{"formula": "Li5NbO5", "sg": "C2/m", "case": "element: Li", "xc": "harmonic phonons in HSE06 (as a correction to r²SCAN's)", "lowest optical phonon at Γ (negative if imaginary) by HSE06 [cm⁻¹]": 76, "highest phonon at Γ without the LO shift by HSE06 [cm⁻¹]": 771, "lowest phonon among the waves that double the cell (negative if imaginary) by HSE06 [cm⁻¹]": 46, "top of the phonon spectrum by HSE06 [cm⁻¹]": 805}
{"formula": "GaCrO3", "sg": "R-3", "case": "element: Ga", "xc": "harmonic phonons in HSE06 (as a correction to r²SCAN's, with PBEsol+U's Born charges)", "lowest optical phonon at Γ (negative if imaginary) by HSE06 [cm⁻¹]": 181, "highest phonon at Γ without the LO shift by HSE06 [cm⁻¹]": 714, "lowest phonon among the waves that double the cell (negative if imaginary) by HSE06 [cm⁻¹]": 139, "most imaginary phonon (negative, or 0 if there is none) by HSE06 [cm⁻¹]": 0, "top of the phonon spectrum by HSE06 [cm⁻¹]": 739, "mean phonon frequency by HSE06 [cm⁻¹]": 411}
{"formula": "Ti3SnO8", "sg": "Immm", "case": "element: Ti", "xc": "harmonic phonons in HSE06 (as a correction to r²SCAN's)", "lowest optical phonon at Γ (negative if imaginary) by HSE06 [cm⁻¹]": -58, "highest phonon at Γ without the LO shift by HSE06 [cm⁻¹]": 812, "lowest phonon among the waves that double the cell (negative if imaginary) by HSE06 [cm⁻¹]": -98, "most imaginary phonon (negative, or 0 if there is none) by HSE06 [cm⁻¹]": -98, "top of the phonon spectrum by HSE06 [cm⁻¹]": 825}